Calculated properties

At the r2SCAN level, the (100) surface of LaIrPtAl2 (P4/nmm) (ending in LaIrPtAl2 over LaIrPtAl2) shows a work function of 3.90 eV.

At the r2SCAN level, a (1 1 0)-oriented surface of iron silicide (Fe5Si3) (Im-3m) (Fe3Si-terminated, with Fe2Si2 beneath) shows a work function of 4.75 eV.

At the r2SCAN level, the (10-11) surface of Y8CuAl3 (P63mc) (ending in Y over 2 Al) shows a work function of 3.37 eV.

At the r2SCAN level, the (103) surface of LaRh5Si2 (Immm) (ending in Si over 2 Rh) shows a work function of 4.27 eV.